DFT results

Formula  System  Method  Remark  Result
a free-standing (-101) film of 8 cation layers cut from monoclinic (P21/c) ZrO2  with 1 HCl taken up on each face per 35 Å² cell  one-shot HSE06 on r²SCAN+rVV10 orbitals and geometries  not checked against measurements; sensitive to the arrangement of H; the k-mesh can miss a band edge  Eea relative to the bulk conduction-band edge (mean of both sides) 3.57 eV
freestanding (111)-oriented Hf0.5Zr0.5O2 thin film 3 cation layers thick, cut from the ferroelectric orthorhombic Pca2_1 phase  polar c axis, layer-by-layer Hf/Zr ordering, 4 adsorbed H2O per face per 45 Å² surface unit cell  HSE06 on r²SCAN+rVV10 geometries  not checked against measurements; some molecules are loosely bound and turn easily; sensitive to the arrangement of H; the k-mesh can miss a band edge  electron affinity (EA) based on the bulk conduction band edge, on the face with positive polarisation charge 0.53 eV; electron affinity E_vac − EC (bulk EC, surface with negative bound polarization charge) 3.01 eV